Within PBEsol on rescaled r²SCAN geometries, a free-standing (100) slab, 3.01 nm thick, of W (Im-3m) (19-atomic-layer-thick film) (remark: not checked against measurements) is found to have an excess energy with respect to bulk at 0 K of 0.286 eV atom⁻¹ and an effective surface energy γ_eff at 0 K (excess energy per nominal area) of 4.36 J/m².

Within DFT (r2SCAN), a Zn atom (bonded to 4 O; 3.56 Å from the defect) at an O vacancy holding two H (charge 0; as two H on metals; the missing O was bonded to 2 Ga and 1 Zn; nearest metals Ga at 1.9 Å, Ga at 2.0 Å, Zn at 2.2 Å, Ga at 3.1 Å and Ga at 3.2 Å) in amorphous InGaZnO_x (In/Ga/Zn molar ratio 1/3/2) (remark: not checked against measurements; a learned potential made the glass; with the core hole its sign may differ) is found to have a Zn 1s binding energy shift in the initial-state approximation, relative to the Zn mean in the pristine film of 0.17 eV and an initial-state Zn 1s core-level binding energy shift relative to the same atom in the defect-free structure of -0.18 eV.

A Cl atom (in Cl2Ga; bonded to Ga, and to Ni of the surface) of reacted GaCl3 (split into Cl2Ga (on Ni and Si) and Cl (on Si)) on bare NiSi(010), in the setting Pnma, whose b is the shortest axis (coverage 0.89 per nm²) was studied in RPBE ΔSCF on r²SCAN+rVV10 geometries (remark: its lab check passed, but had no case like this; the thin slab distorts; the surface is metastable, as it has a lower form; other products may be lower), where its chlorine 2p3/2 electron binding energy below the Fermi level after calibration against a single experimental peak equals 198.06 eV.

Within hybrid DFT (HSE06), an Os-on-Ga substitution (OsGa) in InGaZnO4 (P2/m) (cation-ordered structure, total magnetic moment 1 μB for q = +2 and 0 μB for q = +1) (remark: the spin is unsure; such energies were too low in their lab check) is found to have a vertical PL energy, conduction band electron captured by the defect at q = +2 of 0.12 eV, an optical ionization energy (vertical) for electron detrapping from charge +1 of 1.96 eV, a photon energy of vertical emission on hole capture at charge +1, if radiative of 1.06 eV and a vertical photoionization energy for hole emission from charge state +2 of 2.90 eV.

Within hybrid DFT (HSE06), a F-on-O substitution (FO) in rutile (TiO2) (remark: a further charge may be stable; this method missed its lab check) is found to have a highest thermodynamically stable charge state of 1 e and a minimum stable charge state of 0.00 e.

the gas-phase reaction InH2F → InH2 + F was studied in a collision-limit estimate on r²SCAN-D4//PBE0-D3(BJ) (remark: not checked against measurements), where its maximum possible log10 k∞ at 200 °C, k∞ in s⁻¹ equals -37.8, its maximum possible log10 k∞ at 300 °C, k∞ in s⁻¹ equals -28.3 and its maximum possible log10 k∞ at 400 °C, k∞ in s⁻¹ equals -21.7.

Ga on Ge's site at the perfect screw dislocation in Ge (Fd-3m) (Burgers vector 1/2⟨110⟩, line along ⟨110⟩, core structure: glide set, reconstructed with a double period, one defect per 16.1 Å of line) was studied in HSE06 on r²SCAN geometries (remark: the same calculation in r2SCAN missed its lab check in Si; an electronic state is unsure), where its binding energy to the dislocation (positive = attractive) at a Fermi level 0.17 eV above the VBM equals 0.16 eV and its binding energy to the dislocation (positive = attractive) at a Fermi level 0.42 eV above the VBM equals 0.16 eV.

Within r²SCAN-D4//ωB97X-D3(BJ), the gas-phase dissociative electron attachment e⁻ + MgCl(OSiMe3) → Mg(OSiMe3) + Cl⁻ (remark: not checked against measurements) is found to have a thermochemical threshold at 0 K of 1.15 eV.

A Ga atom (bonded to 4 O; 3.01 Å from the defect) at interstitial H (charge +1; as a hydroxyl; nearest metals Ga at 2.5 Å, Ga at 2.6 Å, Ga at 2.9 Å, Ga at 3.0 Å and Ga at 3.3 Å) in amorphous Ga2O3 was studied in HSE06 on r²SCAN geometries (remark: such values missed their lab check; a learned potential made the glass), where its ⁷¹Ga QCC (C_Q) equals 11.1 MHz.

the aqueous equilibrium [PdCl2(H2O)2] + Cl⁻ ⇌ [PdCl3(H2O)]⁻ + H2O was studied in PBE0-D3(BJ)/SMD//B3LYP-D4 with 12 explicit outer waters (remark: the same calculation in ωB97M-V/SMD missed its lab check; the method's mean absolute error on like measurements is 2.2 log units), where its base-10 logarithm of the binding constant K at 25 °C equals 1.8.

Within PBEsol ΔSCF on r²SCAN+rVV10 geometries, a surface O atom (bonded to 3 Hf; 1.8 Å below the surface's top heavy atom; one of 3 alike) of monoclinic HfO2(-111) fluorinated to 18.3 F atoms/nm² (remark: its lab check passed, but had no case like this; the surface is metastable, as it has a lower form) is found to have an O 1s ionization potential (IP, relative to vacuum, aligned to one experimental line) of 538.36 eV and an oxygen 1s core-electron binding energy shift (ΔCEBE) from the same level in the substrate of 0.53 eV.

Zn_Ga point defect in suspended monolayer GaS was studied in dielectric-dependent range-separated hybrid r²SCAN (remark: such values missed their lab check), where its transition level ε(+/0) measured from the VBM equals 1.25 eV, its donor ionization energy (+/0) equals 3.05 eV, its defect level ε(+1/0) with respect to the vacuum level equals -6.09 eV, its acceptor ionization energy (0/−) equals 1.81 eV, its transition level ε(0/−) measured down from the CBM equals 2.48 eV and its defect level ε(0/-1) with respect to the vacuum level equals -5.52 eV.

C2H6 on Co/Si-terminated CoSi2(110) was studied in rev-vdW-DF2 (remark: this method missed its lab check on binding energies), where its free energy of adsorption with harmonic vibrational contributions at 200 °C and 10 Pa equals 0.71 eV, its free energy of adsorption with harmonic vibrational contributions at 300 °C and 10 Pa equals 0.90 eV and its free energy of adsorption with harmonic vibrational contributions at 400 °C and 10 Pa equals 1.09 eV.

The complex formed by a P-on-Si substitution and a Si vacancy (PSi–VSi) in zincblende Si0.5Ge0.5 (an ordered alloy, charge 0, spin 1/2, about C1 symmetry, nucleus: Si with 4 Ge at 2.40 to 2.49 Å, 5.81 Å from the atom with the most spin) was studied in r²SCAN on HSE06 geometries (remark: the ground state is unsure; the isotropic part lacks core polarization), where its ²⁹Si isotropic hyperfine coupling constant equals -34.7 MHz and its b(²⁹Si) (A∥ = a + 2b) equals -5.13 MHz.

Within RPBE, a single Cu adatom on 1 ML pseudomorphic Ru/Rh(111) (remark: not checked against measurements; the added element's arrangement is assumed) is found to have a hopping diffusion barrier E_hop along the lowest-barrier direction of 0.099 eV.

A surface Si atom (bonded to 3 O, and to C of the adsorbate; 1.7 Å below the adsorbate-free surface's top heavy atom) beside reacted C2F4 (turned into C2HF4O (with OH from the slab, on Si)) on silanol-terminated SiO2 (α-cristobalite, (101) face) with 4.9 single ≡Si–OH sites per nm² (coverage 0.61 × 10¹⁴ cm⁻²) was studied in r²SCAN on r²SCAN+rVV10 geometries (remark: other products may be lower), where its net Bader charge of the silicon atom in the ground state equals 3.13 e and its Bader charge on core-ionised Si, counting the hole's positive charge equals 3.03 e.